DFT results

[HSE06] CdBa2SeO6 in Fm-3m: calculated minimum direct energy gap = 1.613 eV, median optical excitation energy = 10.15 eV
[PBEsol] Pb5S3Se2 in Immm: calculated minimum direct energy gap = 0.169 eV